{"formula": "MnCoPd3Ni3", "sg": "P4mm", "case": "Ni-site Li (next to 2 Co, 2 Mn, 6 Ni and 2 Pd), on 1 of 12 sublattice sites", "xc": "r²SCAN+rVV10", "density of states N(E) averaged over approximately EF ± 0.4 eV [states/eV per atom]": 0.699, "spin polarization near EF [%]": -54.14, "total spin moment per cell [μB]": 34.85, "largest on-site spin moment [μB]": 3.879}
{"formula": "BaMgCu", "sg": "P-62m", "xc": "mBEEF", "remark": "doubtful: it includes the strain energy of another functional's geometry", "heat of formation [eV atom⁻¹]": -0.04}
{"formula": "Mn2PtNi6", "sg": "C2/m", "xc": "PET-OMat-S (machine-learned potential)", "heat of formation [eV atom⁻¹]": -0.12}
{"formula": "U3Pd3Sb4", "sg": "I-43d", "xc": "r2SCAN", "largest on-site spin moment [μB]": 2.059}
{"formula": "ZrCoCu2", "sg": "Fmmm", "xc": "PBEsol", "ΘD (elastic) [K]": 352.0}
{"formula": "CsRb3Pd2H4", "sg": "Amm2", "xc": "N12", "directionally averaged hole effective mass (harmonic mean) [m0]": 2.242, "Voigt–Reuss–Hill shear modulus [GPa]": 6.25, "polycrystalline Young's modulus (Hill) [GPa]": 15.99, "ω_max(Γ) of the simulation cell [1/cm]": 1642, "energy relative to the composition-weighted average of Cs2PdH2 and Rb2PdH2 in their I4/mmm forms [meV/atom]": 4.644, "Poisson's ratio from the Hill-averaged bulk and shear moduli": 0.279}
{"formula": "Co4PtNi", "sg": "Pmm2", "xc": "BEEF-vdW", "density of states N(E) averaged over approximately EF ± 0.4 eV [states/eV per atom]": 1.083, "spin polarization near EF [%]": -64.24, "largest on-site spin moment [μB]": 1.739}
{"formula": "MgRuIn2", "sg": "Cmcm", "xc": "PBEsol", "calculated electronic band gap [eV]": 0.00}
{"formula": "CuI2Br", "sg": "P21/m", "xc": "PBEsol", "heat of formation [eV atom⁻¹]": -0.36}
{"formula": "YCoAl2", "case": "(001)-oriented slab, t ≈ 14 Å, outermost Al atoms replaced with Ga", "xc": "PBEsol", "density of states N(E) averaged over approximately EF ± 0.2 eV [states/eV per atom]": 0.660}
{"formula": "RbGd2CuS4", "sg": "Cmcm", "case": "Gd-site Lu, 25% Lu-doped", "xc": "HSE06", "calculated widest gap in the density of states around EF [eV]": 1.645, "calculated highest occupied to lowest unoccupied eigenvalue gap [eV]": 1.645, "total spin moment per cell [μB]": 21, "largest on-site spin moment [μB]": 7.007}
{"formula": "Mg3Ni5O8", "sg": "R-3m", "case": "Ni-site Al (site 1 of 3), on 1 of 10 sublattice sites", "xc": "LDA+U", "remark": "not the ground state", "total spin moment per cell [μB]": 17, "largest on-site spin moment [μB]": 1.658}
{"formula": "BaCaTe4", "sg": "P4/nbm", "case": "(100) surface, 13.8 Å film", "xc": "HSE06", "⟨dNN⟩ [Å]": 2.979, "film thickness (nucleus to nucleus) [Å]": 12.61, "minimum distance between any two atoms [Å]": 2.772}
{"formula": "B2 ScRu", "case": "Sc-site Zr, on 1 of 16 sublattice sites", "xc": "PBEsol", "density of states N(E) averaged over approximately EF ± 0.4 eV [states/eV per atom]": 0.882}
{"formula": "double perovskite Sr2CuOsO6", "case": "(100) surface plane, t_film = 5.3 Å", "xc": "r2SCAN", "net magnetization [μ_B/atom]": 0.10}
{"formula": "Fe6Co", "sg": "R-3", "case": "(11-20) surface, 15.7 Å film", "xc": "LDA", "calculated electronic band gap [eV]": 0.00}